DFT results

| crystal | case | theory | remark | result |
|---|---|---|---|---|
| amorphous phase of In-Ga-Zn-O with 4:2:3 cation stoichiometry | Ga atom (bonded to 4 O; 2.88 Å from the defect) at interstitial H (charge -1; as a hydroxyl; nearest metals In at 2.4 Å, In at 2.5 Å, Ga at 2.9 Å, Ga at 2.9 Å and In at 3.1 Å) | DFT (r2SCAN) | such values missed their lab check; a learned potential made the glass; it may ionize in a larger cell; metals trap two of the electrons, and in HSE06 such forms are almost never as stable as charge +1; includes a lasting rearrangement of the glass | nuclear quadrupole coupling constant C_Q of ⁷¹Ga 21.8 MHz; asymmetry parameter of the nuclear quadrupole interaction 0.43 |
| amorphous InGaZnO4 generated with a cooling rate of 270 K/ps | Ga atom (bonded to 5 O; 3.43 Å from the defect) at interstitial H (charge -1; as a hydroxyl; nearest metals Zn at 2.4 Å, Ga at 2.4 Å, Ga at 2.8 Å, Ga at 3.4 Å and Ga at 3.6 Å) | DFT (r2SCAN) | such values missed their lab check; a learned potential made the glass; metals trap two of the electrons, and in HSE06 such forms are almost never as stable as charge +1; includes a lasting rearrangement of the glass | nuclear quadrupole coupling constant C_Q of ⁷¹Ga 16.0 MHz; asymmetry parameter of the nuclear quadrupole interaction 0.04 |
| amorphous Ga2O3 | Ga atom (bonded to 5 O at 1.85 to 2.02 Å) (the 3rd highest in coupling of 3 such), defect-free, quenched sample 2 | r2SCAN with semicore states | such values missed their lab check; a learned potential made the glass | nuclear quadrupole coupling constant C_Q of ⁷¹Ga -16.7 MHz |
| amorphous phase of In-Ga-Zn-O with 1:3:6 cation stoichiometry | Ga atom (bonded to 5 O; to 4 O without the defect; 2.46 Å from the defect) at interstitial H (charge +1; as a hydroxyl; nearest metals Zn at 2.4 Å, Ga at 2.4 Å, Ga at 2.5 Å, Ga at 2.5 Å and Zn at 2.6 Å) | LAK on r2SCAN geometries | such values missed their lab check; a learned potential made the glass; includes a lasting rearrangement of the glass | nuclear quadrupole coupling constant C_Q of ⁷¹Ga -16.9 MHz |